formula, space group, method, result
hexagonal Cu4Co3AlO8, "P63/mmc, #194", r²SCAN+U, density 6.17 g/cm³; energy above competing phases -3 meV/atom
delafossite LaCuO2, "R-3m, #166", r2SCAN meta-GGA, density 5.38 g/cm³; energy above competing phases 19 meV/atom; cohesive energy 5.87 eV/atom
trigonal Sc3ZrH4S2, "P3m1, #156", DFT (PBEsol), density 4.03 g/cm³; states at Fermi level 0.31 per eV per atom
trigonal Fe2GaAl2Te2, "P-3m1, #164", r2SCAN meta-GGA, density 5.39 g/cm³; energy above competing phases 94 meV/atom; cohesive energy 3.69 eV/atom; states at Fermi level 0.29 per eV per atom
Cu2Ta4O11, Cc, r²SCAN+U, density 8.15 g/cm³; energy above competing phases 46 meV/atom
monoclinic MgTaVPt3Ge3, "Cm, #8", r2SCAN meta-GGA, density 11.03 g/cm³; energy above competing phases -16 meV/atom; cohesive energy 5.40 eV/atom
PoTe4At5, I4/mmm, r2SCAN meta-GGA, density 6.63 g/cm³; energy above competing phases 326 meV/atom; states at Fermi level 0.64 per eV per atom
monoclinic Cs2Mo2O7 (dicesium dimolybdate), "Cc, #9", r²SCAN+U, density 4.22 g/cm³; energy above competing phases 35 meV/atom
orthorhombic Ca3Au7Sn2Ge2, "Imm2, #44", r2SCAN meta-GGA, density 10.57 g/cm³; energy above competing phases 11 meV/atom; cohesive energy 3.72 eV/atom; states at Fermi level 0.34 per eV per atom
Pr8YGa, P-3m1, r2SCAN meta-GGA, density 6.04 g/cm³; states at Fermi level 0.905 per eV per atom
tetragonal ordered PbZr0.5Ti0.5O3, "I4mm, #107", r2SCAN meta-GGA, density 7.94 g/cm³; energy above competing phases 31 meV/atom; cohesive energy 5.92 eV/atom
rhombohedral RePt3, "R-3m, #166", r2SCAN meta-GGA, density 21.26 g/cm³; cohesive energy 6.23 eV/atom; states at Fermi level 1.041 per eV per atom